* KFeO2 in I-42d: r2SCAN+U+rVV10 magnetization M 0.0 Bohr magnetons per atom
* Na2GeWO6 in R-3: r2SCAN magnetization M 0.0 Bohr magnetons per atom
* SrZrSe2S in Pnma, gap: HSE06, wavelength: 589, thickness: 500: r2SCAN+rVV10 calculated Kane energy at the minimum direct band gap 0.00 eV
* tetragonal ScAsS in #129: PBE density 4.58 g/cm3, energy above the convex hull of competing phases 39 meV per atom, cohesive energy Ec 4.73 eV per atom, DOS at the Fermi level 0.084 per eV per atom
* ScVCl2F4 in P1: r2SCANh maximum on-site magnetic moment 1.53 Bohr magnetons, saturation magnetization 0.18 T, FM stabilisation energy against the most favourable competing order 0.0 meV per magnetic atom
* cubic ordered Ba0.75Sr0.25O in #221: DD-r2SCANH with spin-orbit coupling DD-r²SCANH Eg(min. direct) − Eg(fundamental) 0.00 eV
* triclinic YSc2Te2Br5 in #2: the learned potential PET-MAD, at its own relaxed structure and not DFT's MLIP-relaxed volume 36.64 Å³/atom, formation energy from a machine learning potential at its own optimized geometries -1.853 eV per atom, ML-potential decomposition energy (negative if stable, all structures relaxed with the same potential) 24 meV per atom
* rhombohedral vanadium monoxide in #148, double counting: following, kelvin: 600: PBEsol+DMFT at 600 K DMFT magnetic-ion character of the band-edge states (lesser of the two edge values, 0 if there is no gap or a broad band defines it) 0.0 %